DFT results

- diamond cubic Si, Rh in an interstitial position, in its lowest form at each charge: r2SCAN relaxation volume (charge -1, Fermi level at the valence band top) 4.1 Å³, relaxation volume (charge -1, Fermi level at the conduction band bottom) 7.0 Å³, slope of the formation energy with tensile biaxial strain in the (001) plane (charge -1, Fermi level at the valence band top) -32 meV/%, slope of the formation energy with tensile strain under uniaxial stress along [110] (charge -1, Fermi level at the valence band top, minimum over orientations) -21 meV/%, slope of the formation energy with tensile strain under uniaxial stress along [110] (charge -1, Fermi level at the valence band top, maximum over orientations) -9 meV/%
- B20 CoSi, Co-site Pt: PBEsol (remark: a doubtful electronic state; not checked against measurements) relaxation volume 7.0 Å³, slope of the formation energy with tensile biaxial strain in the (001) plane -129 meV/%, slope of the formation energy with tensile strain under uniaxial stress along [100] -46 meV/%
- tetragonal rutile O2Sn, Sn-site Ga, in its lowest form at each charge: r2SCAN (remark: not checked against measurements) relaxation volume (charge -1, Fermi level at the valence band top) -4.1 Å³, relaxation volume (charge -1, Fermi level at the conduction band bottom) -12.7 Å³, slope of the formation energy with tensile biaxial strain in the (001) plane (charge -1, Fermi level at the valence band top) 36 meV/%, slope of the formation energy with tensile strain under uniaxial stress along [100] (charge -1, Fermi level at the valence band top) 7 meV/%
- rock-salt TiN (Fm-3m), interstitial F, in the lowest form on its migration path: r2SCAN (remark: not checked against measurements) relaxation volume 12.5 Å³
- C54 Si2Ti, defect pair of Si-site As and a vacant Si site, in the lowest form on its migration path: r2SCAN (remark: a rival form or path lies close; not checked against measurements) relaxation volume 1.5 Å³
- Mo5Si3 (I4/mcm), interstitial Si, Si-Si dumbbell on Si's site, oriented about ⟨001⟩: r2SCAN relaxation volume (128-site supercell) 16.3 Å³, Bader charge of the interstitial Si atom 0.14 e
- Al3Lu (Pm-3m), Lu vacancy: r2SCAN relaxation volume (216-site supercell) -8.8 Å³, distance from the vacant site to the nearest Al atom 2.85 Å
- bixbyite O3Y2, Y-site Al, in its lowest form at each charge: HSE06 (remark: not checked against measurements) relaxation volume (charge 0) -13.0 Å³, slope of the formation energy with tensile biaxial strain in the (001) plane (charge 0, minimum over orientations) 94 meV/%, slope of the formation energy with tensile biaxial strain in the (001) plane (charge 0, maximum over orientations) 138 meV/%, slope of the formation energy with tensile strain under uniaxial stress along [110] (charge 0, minimum over orientations) 10 meV/%, slope of the formation energy with tensile strain under uniaxial stress along [110] (charge 0, maximum over orientations) 66 meV/%